We ran DFT (r2SCAN) on Pd6SnSi2 in P-6 and found that its bulk modulus is 168 GPa.

When AgAsSe2 in P-1 is calculated with r2SCAN+rVV10, the bulk modulus is 26 GPa.

When CsCaAlTe3 in Cmcm is calculated with r2SCAN+rVV10, the bulk modulus is 18 GPa.

We ran DFT (r2SCAN) on Ni4GeSi in Pnma and found that its bulk modulus is 183 GPa.

We ran r2SCAN+rVV10 on LiNiCuZnSb2 in I212121 and found that its bulk modulus is 88 GPa.

We ran DFT (r2SCAN) on Ge7SiO16 in P2 and found that its bulk modulus is 20 GPa.

We ran DFT (r2SCAN) on Sc2Zr3Ge5 in Cmcm and found that its bulk modulus is 115 GPa.

We ran DFT (r2SCAN) on CaNiH3 in Pm-3m and found that its bulk modulus is 101 GPa.